Computed values

Calculations on Al on Si's site in Mg2Al4Si5O18 (Cccm) (site 4a at 0 0 0.25) with r2SCAN with HSE06 band edges (remark: further charges may be stable) yield a transition level above valence band (0/-1) of 2.27 eV and a transition level below conduction band (0/-1) of 4.45 eV.
With DD-RSH-CAM, we obtain for F replacing S (F_S) in ottemannite Sn₂S₃ (4c site (0.28, 0.25, 0.71)) a transition level above valence band (+1/-1) of 0.96 eV and a transition level below conduction band (+1/-1) of 0.51 eV.
Calculations on a Sn interstitial (Snᵢ) in Sn₂Ca₅As₆ (Pbam, #55) (Δμ at the growth limit of lowest defect ΔHf) with r2SCAN+rVV10 with HSE06 band edges yield a formation energy with Fermi level at valence band top (charge -2) of 3.59 eV.
With DFT (r2SCAN), we obtain for the (0 0 1) facet of Zr₃SiC (Cmcm, #63) (ZrSi termination above Zr) a work function of 3.68 eV.
With r2SCAN with HSE06 band edges, we obtain for a Hf interstitial (Hfᵢ) in Hf₂BaO₅ (C2/m, #12) (remark: further charges may be stable) a unpaired electrons (charge +4) of 0.00, a unpaired electrons (charge +3) of 1 and a unpaired electrons (charge +2) of 0.00.
With r2SCAN+rVV10, we obtain for Ta2CTeS (P3m1) an exfoliation energy of 31.3 meV/Å², an exfoliation energy of 60 meV/atom, a layer states at Fermi level of 0.21 per eV per atom, a layer band overlap of 0.32 eV and a layer step in vacuum level of 1.48 eV.
Calculations on interstitial H in Ba5SnTe6 (C2/m) (in the growth that favours it most) with r2SCAN+rVV10 with HSE06 band edges yield a formation energy with Fermi level in mid gap of 1.61 eV.
With r2SCAN+rVV10, we obtain for the (011̄20) facet of Ga₄HgSb₄Te (R3m, #160) (Ga4HgSb4Te termination above Ga4HgSb4Te, from the bulk band edges) an ionization potential of 4.78 eV.